Ni2Rh7 in P-31m, (0001) surface by r²SCAN → surface energy per unit area 1.92 J/m^2
SbAsS3 in #62, (100)-oriented surface by r2SCAN+rVV10 → surface energy per unit area 0.23 J/m^2
LuNiC2 in #8, (021)-oriented surface, ISPIN = 1 by r²SCAN → surface energy per unit area 1.63 J/m^2
ZnTa2N4 in #227, (311)-oriented surface by r²SCAN → surface energy per unit area 1.73 J/m^2
Y2TeSe2 in Immm, (010) surface by r2SCAN+rVV10 → surface energy per unit area 0.51 J/m^2
HfCo2B2 in #139, (103)-oriented surface, ISPIN = 1 by r²SCAN → surface energy per unit area 2.87 J/m^2
Sc2Pd in #227, (110)-oriented surface by r²SCAN → surface energy per unit area 1.52 J/m^2
SiTeS in C2/m, (30-1) surface by r2SCAN+rVV10 (remark: perhaps lowered by a distortion) → surface energy per unit area 0.13 J/m^2
Ti6Ga2N in P-3m1, (02-21) surface by r²SCAN → surface energy per unit area 2.06 J/m^2
Hg3Se2Cl2 in #199, (100)-oriented surface by r2SCAN+rVV10 → surface energy per unit area 0.41 J/m^2
MnFe3Al in #14, (102)-oriented surface by r²SCAN → surface energy per unit area 2.12 J/m^2
ZnZr6N3 in #11, (10-1)-oriented surface by r²SCAN → surface energy per unit area 1.83 J/m^2